{"compound": "Sr2AuO2I", "space_group": "R-3m", "method": "DFT-r2SCAN", "elastic modulus C33 [GPa]": 83.14, "elastic modulus C44 [GPa]": 13.50, "polycrystalline Poisson's ratio ν (Hill average)": 0.335, "polycrystalline longitudinal sound velocity [km s⁻¹]": 3.530, "transverse acoustic velocity vT in polycrystalline form [km s⁻¹]": 1.757, "Debye temperature derived from elastic moduli [K]": 200.8}
{"compound": "KLaCl4", "space_group": "P4/mmm", "system": "on the lattice of KLaBr4", "method": "DFT-r2SCAN", "elastic modulus C33 [GPa]": 20.13, "elastic modulus C44 [GPa]": 3.22, "polycrystalline Poisson's ratio ν (Hill average)": 0.239}
{"compound": "IO6PbSc", "space_group": "P312", "system": "on the lattice of GaPbIO6", "method": "DFT-r2SCAN", "elastic modulus C33 [GPa]": 133.2, "elastic modulus C44 [GPa]": 44.60, "polycrystalline Poisson's ratio ν (Hill average)": 0.365, "polycrystalline longitudinal sound velocity [km s⁻¹]": 5.283, "transverse acoustic velocity vT in polycrystalline form [km s⁻¹]": 2.434, "Debye temperature derived from elastic moduli [K]": 339.5}
{"compound": "YZn2Al intermetallic", "space_group": "P6_3/mmc", "system": "on the lattice of YPd2Al", "method": "DFT-r2SCAN", "elastic modulus C33 [GPa]": 102.7, "elastic modulus C44 [GPa]": 61.66, "polycrystalline Poisson's ratio ν (Hill average)": 0.250, "polycrystalline longitudinal sound velocity [km s⁻¹]": 5.146, "transverse acoustic velocity vT in polycrystalline form [km s⁻¹]": 2.972, "Debye temperature derived from elastic moduli [K]": 370.1}
{"compound": "HfPSiZr", "space_group": "P-6m2", "method": "DFT-r2SCAN", "elastic modulus C33 [GPa]": 238.2, "elastic modulus C44 [GPa]": 116.5, "polycrystalline Poisson's ratio ν (Hill average)": 0.285, "polycrystalline longitudinal sound velocity [km s⁻¹]": 5.485, "transverse acoustic velocity vT in polycrystalline form [km s⁻¹]": 3.009, "Debye temperature derived from elastic moduli [K]": 373.5}
{"compound": "niobium chromium aluminum silicide Nb3CrAl2Si2", "space_group": "P3m1", "method": "DFT-r2SCAN", "elastic modulus C33 [GPa]": 194.8, "elastic modulus C44 [GPa]": 131.6, "polycrystalline Poisson's ratio ν (Hill average)": 0.309, "polycrystalline longitudinal sound velocity [km s⁻¹]": 6.288, "transverse acoustic velocity vT in polycrystalline form [km s⁻¹]": 3.303, "Debye temperature derived from elastic moduli [K]": 429.5}
{"compound": "AsCa2H", "space_group": "P4/nmm", "system": "on the lattice of Ca2SbH", "method": "DFT-r2SCAN", "elastic modulus C33 [GPa]": 70.63, "elastic modulus C44 [GPa]": 19.95, "polycrystalline Poisson's ratio ν (Hill average)": 0.283}
{"compound": "V3Co2Pt", "space_group": "P4/mmm", "system": "on the lattice of V3Rh2Pt", "method": "DFT-PBEsol", "elastic modulus C33 [GPa]": 271.9, "elastic modulus C44 [GPa]": 92.66, "polycrystalline Poisson's ratio ν (Hill average)": 0.292, "polycrystalline longitudinal sound velocity [km s⁻¹]": 5.234, "transverse acoustic velocity vT in polycrystalline form [km s⁻¹]": 2.835, "Debye temperature derived from elastic moduli [K]": 396.7}
{"compound": "LaSeTeTl", "space_group": "P-6m2", "system": "on the lattice of YTlSeTe", "method": "DFT-PBEsol", "elastic modulus C33 [GPa]": 88.96, "elastic modulus C44 [GPa]": 33.83, "polycrystalline Poisson's ratio ν (Hill average)": 0.317, "polycrystalline longitudinal sound velocity [km s⁻¹]": 3.304, "transverse acoustic velocity vT in polycrystalline form [km s⁻¹]": 1.710, "Debye temperature derived from elastic moduli [K]": 182.9}
{"compound": "Cl2HK", "space_group": "R-3m", "method": "AM05", "elastic modulus C33 [GPa]": 20.96, "elastic modulus C44 [GPa]": 1.60, "polycrystalline Poisson's ratio ν (Hill average)": 0.390, "polycrystalline longitudinal sound velocity [km s⁻¹]": 3.031, "transverse acoustic velocity vT in polycrystalline form [km s⁻¹]": 1.288, "Debye temperature derived from elastic moduli [K]": 136.7}
{"compound": "Mg6GaAl intermetallic", "space_group": "P4/mmm", "method": "DFT (LDA)", "elastic modulus C33 [GPa]": 80.36, "polycrystalline Poisson's ratio ν (Hill average)": 0.279, "polycrystalline longitudinal sound velocity [km s⁻¹]": 5.804, "transverse acoustic velocity vT in polycrystalline form [km s⁻¹]": 3.211, "Debye temperature derived from elastic moduli [K]": 393.7}
{"compound": "lanthanum cobalt nickel carbide La2CoNiC", "space_group": "P4/mmm", "method": "DFT-r2SCAN", "elastic modulus C33 [GPa]": 308.8, "elastic modulus C44 [GPa]": 12.21, "polycrystalline Poisson's ratio ν (Hill average)": 0.340}
{"compound": "TaPt6Sn intermetallic", "space_group": "P4/mmm", "method": "DFT-PBEsol", "elastic modulus C33 [GPa]": 332.9, "elastic modulus C44 [GPa]": 66.28, "polycrystalline Poisson's ratio ν (Hill average)": 0.357, "polycrystalline longitudinal sound velocity [km s⁻¹]": 4.258, "transverse acoustic velocity vT in polycrystalline form [km s⁻¹]": 2.008, "Debye temperature derived from elastic moduli [K]": 268.2}
{"compound": "nickel disulfide", "space_group": "P6_3mc", "method": "r2SCAN+D3(BJ)", "elastic modulus C33 [GPa]": 37.64, "elastic modulus C44 [GPa]": 12.02, "polycrystalline Poisson's ratio ν (Hill average)": 0.278}
{"compound": "TaWNb2Si4Sb4", "space_group": "I4mm", "method": "DFT-PBEsol", "elastic modulus C33 [GPa]": 277.2, "elastic modulus C44 [GPa]": 108.5, "polycrystalline Poisson's ratio ν (Hill average)": 0.226, "polycrystalline longitudinal sound velocity [km s⁻¹]": 5.650, "transverse acoustic velocity vT in polycrystalline form [km s⁻¹]": 3.360, "Debye temperature derived from elastic moduli [K]": 425.1}
{"compound": "C5NbSi2Ti2", "space_group": "P3m1", "method": "DFT-PBEsol", "elastic modulus C33 [GPa]": 303.1, "elastic modulus C44 [GPa]": 41.11, "polycrystalline Poisson's ratio ν (Hill average)": 0.338, "polycrystalline longitudinal sound velocity [km s⁻¹]": 8.168, "transverse acoustic velocity vT in polycrystalline form [km s⁻¹]": 4.039, "Debye temperature derived from elastic moduli [K]": 588.7}
{"compound": "BaSrCl4", "space_group": "P4/mmm", "method": "DFT-PBEsol", "elastic modulus C33 [GPa]": 65.02, "elastic modulus C44 [GPa]": 9.91, "polycrystalline Poisson's ratio ν (Hill average)": 0.331, "polycrystalline longitudinal sound velocity [km s⁻¹]": 3.975, "transverse acoustic velocity vT in polycrystalline form [km s⁻¹]": 1.996, "Debye temperature derived from elastic moduli [K]": 215.4}
{"compound": "calcium rhodium palladium germanide CaRhPdGe2", "space_group": "I-4m2", "method": "DFT-PBEsol", "elastic modulus C33 [GPa]": 167.4, "elastic modulus C44 [GPa]": 50.85, "polycrystalline Poisson's ratio ν (Hill average)": 0.326, "polycrystalline longitudinal sound velocity [km s⁻¹]": 4.720, "transverse acoustic velocity vT in polycrystalline form [km s⁻¹]": 2.396, "Debye temperature derived from elastic moduli [K]": 306.1}
{"compound": "Ti2FeIr2PdTl2", "space_group": "P-4m2", "method": "DFT-r2SCAN", "elastic modulus C33 [GPa]": 261.3, "elastic modulus C44 [GPa]": 87.33, "polycrystalline Poisson's ratio ν (Hill average)": 0.333, "polycrystalline longitudinal sound velocity [km s⁻¹]": 4.536, "transverse acoustic velocity vT in polycrystalline form [km s⁻¹]": 2.268, "Debye temperature derived from elastic moduli [K]": 301.9}
{"compound": "Ti4CoRh intermetallic", "space_group": "P4/mmm", "method": "DFT-r2SCAN", "elastic modulus C33 [GPa]": 241.7, "elastic modulus C44 [GPa]": 87.46, "polycrystalline Poisson's ratio ν (Hill average)": 0.291, "polycrystalline longitudinal sound velocity [km s⁻¹]": 6.423, "transverse acoustic velocity vT in polycrystalline form [km s⁻¹]": 3.487, "Debye temperature derived from elastic moduli [K]": 473.1}
{"compound": "cadmium telluride", "space_group": "R3m", "lab value": "CdTe (F-43m): Poisson's ratio = 0.4, longitudinal speed of sound = 3.08 km/s, Debye temperature = 164 K (from elastic constants); CdTe (zincblende, F-43m): transverse speed of sound = 1.7 km/s (300 K)", "method": "DFT (LDA)", "elastic modulus C33 [GPa]": 76.02, "elastic modulus C44 [GPa]": 12.66, "polycrystalline Poisson's ratio ν (Hill average)": 0.350, "polycrystalline longitudinal sound velocity [km s⁻¹]": 3.309, "transverse acoustic velocity vT in polycrystalline form [km s⁻¹]": 1.588, "Debye temperature derived from elastic moduli [K]": 164.8}
{"compound": "gold gallium antimonide Au4Ga3Sb3", "space_group": "P3m1", "method": "DFT-r2SCAN", "elastic modulus C33 [GPa]": 115.7, "elastic modulus C44 [GPa]": 5.04, "polycrystalline Poisson's ratio ν (Hill average)": 0.443, "polycrystalline longitudinal sound velocity [km s⁻¹]": 3.122, "transverse acoustic velocity vT in polycrystalline form [km s⁻¹]": 1.001, "Debye temperature derived from elastic moduli [K]": 120.9}
{"compound": "palladium nickel silicide PdNiSi", "space_group": "P4/nmm", "method": "DFT-r2SCAN", "elastic modulus C33 [GPa]": 363.1, "elastic modulus C44 [GPa]": 86.52, "polycrystalline Poisson's ratio ν (Hill average)": 0.327, "polycrystalline longitudinal sound velocity [km s⁻¹]": 6.007, "transverse acoustic velocity vT in polycrystalline form [km s⁻¹]": 3.049, "Debye temperature derived from elastic moduli [K]": 437.4}
{"compound": "CdSc2CSn", "space_group": "P4/mmm", "method": "DFT-r2SCAN", "elastic modulus C33 [GPa]": 172.2, "elastic modulus C44 [GPa]": 58.63, "polycrystalline Poisson's ratio ν (Hill average)": 0.230, "polycrystalline longitudinal sound velocity [km s⁻¹]": 5.591, "transverse acoustic velocity vT in polycrystalline form [km s⁻¹]": 3.309, "Debye temperature derived from elastic moduli [K]": 410.2}